Computed values

* tetragonal SrHfO3 (P4/mbm, #127): DFT (LDA) (remark: doubtful: it includes the strain energy of another functional's geometry) energy relative to the I4/mcm structure 8.18 meV/atom
* hexagonal LaAlO3 (P63/mmc, #194): SevenNet-l3i5 (machine-learned potential) energy relative to the I4/mcm structure 216.4 meV/atom